Calculated properties

CaMg4SnBi2 (space group R-3m), temperature: 300; DFT-r2SCAN; r2SCAN Boltzmann-transport lattice thermal conductivity κ_l along the best-conducting direction at 300 K 4.87 W/(m·K); lattice contribution to the thermal conductivity at 300 K (directional average, single isotope per element, r2SCAN + BTE) 4.65 W/(m·K); four-phonon scattering fraction for heat-carrying modes at 300 K from the Boltzmann transport equation with r2SCAN 9.3 %; cutoff MFP giving half of the total lattice thermal conductivity at 300 K by the BTE with the r2SCAN meta-GGA 49.4 nm; lattice thermal conductivity along the a axis at 300 K from the Boltzmann transport equation with r2SCAN 4.87 W/(m·K); phonon thermal conductivity along b at 300 K from r²SCAN Boltzmann transport calculations 4.87 W/(m·K)
NaBiTeSe (space group R3m), temperature: 300; r²SCAN+rVV10; r2SCAN Boltzmann-transport lattice thermal conductivity κ_l along the best-conducting direction at 300 K 1.55 W/(m·K); lattice contribution to the thermal conductivity at 300 K (directional average, single isotope per element, r2SCAN + BTE) 1.33 W/(m·K); four-phonon scattering fraction for heat-carrying modes at 300 K from the Boltzmann transport equation with r2SCAN 10.6 %; cutoff MFP giving half of the total lattice thermal conductivity at 300 K by the BTE with the r2SCAN meta-GGA 9.6 nm; lattice thermal conductivity along the a axis at 300 K from the Boltzmann transport equation with r2SCAN 1.55 W/(m·K); phonon thermal conductivity along b at 300 K from r²SCAN Boltzmann transport calculations 1.55 W/(m·K)
Na2MgSi (space group F-43m); r²SCAN+rVV10; r2SCAN Boltzmann-transport lattice thermal conductivity κ_l along the best-conducting direction at 300 K 1.94 W/(m·K)
monoclinic Ga2S3 (space group Cc); DFT-r2SCAN; r2SCAN Boltzmann-transport lattice thermal conductivity κ_l along the best-conducting direction at 300 K 10.66 W/(m·K)
Y2GeI2 (space group R-3m), temperature: 300; r²SCAN+D4; r2SCAN Boltzmann-transport lattice thermal conductivity κ_l along the best-conducting direction at 300 K 6.89 W/(m·K); lattice contribution to the thermal conductivity at 300 K (directional average, single isotope per element, r2SCAN + BTE) 4.86 W/(m·K); four-phonon scattering fraction for heat-carrying modes at 300 K from the Boltzmann transport equation with r2SCAN 7.0 %; cutoff MFP giving half of the total lattice thermal conductivity at 300 K by the BTE with the r2SCAN meta-GGA 47.3 nm; lattice thermal conductivity along the a axis at 300 K from the Boltzmann transport equation with r2SCAN 6.89 W/(m·K); phonon thermal conductivity along b at 300 K from r²SCAN Boltzmann transport calculations 6.89 W/(m·K)
MgGeTeO6 (space group P312), temperature: 300, grain: 20; DFT-r2SCAN; r2SCAN Boltzmann-transport lattice thermal conductivity κ_l along the best-conducting direction at 300 K 30.74 W/(m·K); lattice contribution to the thermal conductivity at 300 K (directional average, single isotope per element, r2SCAN + BTE) 25.82 W/(m·K); four-phonon scattering fraction for heat-carrying modes at 300 K from the Boltzmann transport equation with r2SCAN 1.6 %; cutoff MFP giving half of the total lattice thermal conductivity at 300 K by the BTE with the r2SCAN meta-GGA 85.1 nm; lattice thermal conductivity along the a axis at 300 K from the Boltzmann transport equation with r2SCAN 22.18 W/(m·K); phonon thermal conductivity along b at 300 K from r²SCAN Boltzmann transport calculations 22.18 W/(m·K)
marcasite-type ruthenium ditelluride, temperature: 300; DFT-r2SCAN; r2SCAN Boltzmann-transport lattice thermal conductivity κ_l along the best-conducting direction at 300 K 26.45 W/(m·K); lattice contribution to the thermal conductivity at 300 K (directional average, single isotope per element, r2SCAN + BTE) 26.89 W/(m·K); four-phonon scattering fraction for heat-carrying modes at 300 K from the Boltzmann transport equation with r2SCAN 4.2 %; cutoff MFP giving half of the total lattice thermal conductivity at 300 K by the BTE with the r2SCAN meta-GGA 73.0 nm; lattice thermal conductivity along the a axis at 300 K from the Boltzmann transport equation with r2SCAN 22.56 W/(m·K); phonon thermal conductivity along b at 300 K from r²SCAN Boltzmann transport calculations 21.11 W/(m·K)
NaSi2P3 (space group Cmc21), temperature: 300; DFT-r2SCAN; r2SCAN Boltzmann-transport lattice thermal conductivity κ_l along the best-conducting direction at 300 K 5.46 W/(m·K); lattice contribution to the thermal conductivity at 300 K (directional average, single isotope per element, r2SCAN + BTE) 4.80 W/(m·K); four-phonon scattering fraction for heat-carrying modes at 300 K from the Boltzmann transport equation with r2SCAN 13.9 %; cutoff MFP giving half of the total lattice thermal conductivity at 300 K by the BTE with the r2SCAN meta-GGA 71.8 nm; lattice thermal conductivity along the a axis at 300 K from the Boltzmann transport equation with r2SCAN 4.12 W/(m·K); phonon thermal conductivity along b at 300 K from r²SCAN Boltzmann transport calculations 5.46 W/(m·K)